According to r²SCAN, NaSr3Ge2Ta2O12 (Pn-3m, cubic) has a heat of formation of -2.70 eV per atom.

At the r²SCAN level, ThCu2P2 (P-3m1, trigonal) shows a heat of formation of -0.88 eV per atom.